First-principles data

* Mn impurity at the (11-23) symmetric tilt boundary with [1-100] tilt axis in hexagonal close-packed Ru, substituting for Ru 0.6 Å from the boundary plane, one solute atom per 0.83 nm²: r2SCAN meta-GGA (remark: this method missed its lab check) E_seg relative to a substitutional site in bulk Ru (negative if bound) -0.43 eV